crystal  space group  case  theory  remark  result
SiHCl₃* dissociation to SiCl₃* and H* on the Ni/Si-terminated NiSi(111) surface with 2.6 preadsorbed Si atoms per nm²  -  1.16 nm² cell  harmonic transition-state theory on RPBE//rev-vdW-DF2  may be too fast, as any rise to the separated fragments isn't counted  log10 of the reactive uptake coefficient per gas-surface collision at T = 300 °C -12.8
Si(111) terminated with one H per outermost Si atom  -  etch step (*Si)2SiF2 + HCl(g) → (*Si)SiClF2 + *SiH (HCl breaking the Si-Si back bond; once the site has reacted with 1 HF), 1.15 nm² cell  transition-state theory on r2SCAN+rVV10  this method missed its lab check on barriers  log10 of the rate per vacant site in s⁻¹ for barrier crossing from the gas phase, 1 Torr and 25 °C -16.9; log10 of the rate per vacant site in s⁻¹ for barrier crossing from the gas phase, 1 Torr and 250 °C -8.5; log10 of the rate per vacant site in s⁻¹ for barrier crossing from the gas phase, 1 Torr and 600 °C -3.9; log10 of the rate coefficient in s⁻¹ for crossing the activation barrier from the adsorbed state, 25 °C -10.6; log10 of the rate coefficient in s⁻¹ for crossing the activation barrier from the adsorbed state, 250 °C -1.1
monoclinic HfO2  P21/c  As on Hf's site, charge 0, spin 1/2, about C1 symmetry, nucleus: Hf with 7 O at 2.03 to 2.24 Å, 3.69 Å from the atom with the most spin  r2SCAN on HSE06 geometries  this charge is never the stable one; the isotropic part lacks core polarization  A_iso(¹⁷⁷Hf) 11.8 MHz; dipolar ¹⁷⁷Hf hyperfine coupling constant T (A∥ = a_iso + 2T) 1.45 MHz
a-InGaZnO₄  -  Zn atom (bonded to 4 O; 3.01 Å from the defect) at interstitial H (charge -1; as H on metal; nearest metals Zn at 1.6 Å, Ga at 1.9 Å, Zn at 2.7 Å, Zn at 3.0 Å and Zn at 3.6 Å)  LAK on r2SCAN geometries  such values missed their lab check; a learned potential made the glass; usually not the lowest form at this charge  ⁶⁷Zn C_Q 19.5 MHz
bond scission of adsorbed CH₃CH₂CH₂CH₂ that gives CH₃CH₂CH₂CH* and H* on ruthenium (0001)  -  -  RPBE//rev-vdW-DF2  not checked against measurements  ΔE of reaction with adsorbates at infinite separation -0.49 eV
bare Cu(111) slab  -  reaction SiH3(NiPr2) → C6H16NSi* + H* (by C-H scission; SiH3(NiPr2) = (diisopropylamino)silane) at a full inhibitor layer of aniline (bound by aniline → C6H6N* + ½ H2; 5.4 per nm²), 1.48 nm² cell, gas at 10 Pa  transition-state theory on r2SCAN+rVV10  not checked against measurements; a surface atom is drawn up, over an unknown barrier; from a constrained structure, not a true saddle; the final products' energy is unknown; with estimated vibrations  log10 of the net rate per site in s⁻¹ at 150 °C, ignoring competing reactions -38.4; log10 of the net rate per site in s⁻¹ at 250 °C, ignoring competing reactions -31.3; log10 of the net rate per site in s⁻¹ at 350 °C, ignoring competing reactions -26.5
one Zr atom on substrate-free graphene with a V_6 hole (one C6 ring removed) and one F attached to each of its 6 rim atoms  -  where it lands, in a periodic sheet of 72 atoms  r2SCAN+rVV10  -  electron work function at the surface on the atom's side 3.21 eV
dehydrated amorphous SiO₂ surface exposing strained silicon atoms and bearing 1.4 free OH groups per square nanometer  -  C atom (bonded to 3 H and Si; C-Si 1.85 Å) of intact adsorbed SiMe3(NHSiMe3), coverage 0.69 per nm²  r2SCAN ΔSCF on r2SCAN+rVV10 geometries  not checked against measurements; one small patch, and a learned potential made the glass; the surface is metastable, as it has a lower form  core-level C 1s binding-energy shift (relative to C bonded to 3 H and Si in gaseous SiMe3(NHSiMe3)) 0.22 eV; initial-state part of the C 1s shift (relative to C bonded to 3 H and Si in gaseous SiMe3(NHSiMe3)) 0.94 eV; final-state (screening) part of the C 1s shift (relative to C bonded to 3 H and Si in gaseous SiMe3(NHSiMe3)) -0.72 eV
gas-phase reaction AsCl2(NEt2) → AsCl2 + NEt2  -  -  a collision-limit estimate on ωB97M-V//PBE0-D3(BJ)  not checked against measurements  log10 k_∞ (s⁻¹), upper bound, 200 °C -7.1; log10 k_∞ (s⁻¹), upper bound, 300 °C -2.5; log10 k_∞ (s⁻¹), upper bound, 400 °C 0.8
CH₃C(O)₂CHC(C)O on Mo(110)  -  -  r2SCAN+rVV10//rev-vdW-DF2  the same calculation in rev-vdW-DF2 missed its lab check  E_form (ref. CH₄(g), H₂O(g), H₂(g)) 3.24 eV
Si₀.₅Ge₀.₅(100)-(2×1):H (1 H per dimer atom)  -  PCl3 adsorbed, 1.22 nm² cell, gas at 10 Pa  transition-state theory on HSE06-D3(BJ)//r2SCAN+rVV10  not checked against measurements; one random arrangement of the alloy  log10 of the fractional coverage of physisorbed or chemisorbed intact molecules in equilibrium with the gas at 250 °C, not counting reactions -7.9
NiCl2(10-14) with one added NiCl2 unit  -  reaction Ni* + PEt3(g) → Ni(PEt3)* at the added Ni atom (originally bonded to 4 Cl), 1.44 nm² cell  HSE06-D3(BJ)//r2SCAN+rVV10  not checked against measurements; another spin state is close in energy  reaction energy of the ligand's uptake -2.48 eV